Compound  Space group  Method  Remark  Formation energy per atom [eV per atom]
ZrV$_{4}$Ru$_{5}$  P4/mmm  OFR2  doubtful: it includes the strain energy of another functional's geometry  -0.32
Ti$_{6}$Al$_{2}$C  Fm-3m  LDA  doubtful: it includes the strain energy of another functional's geometry  -0.44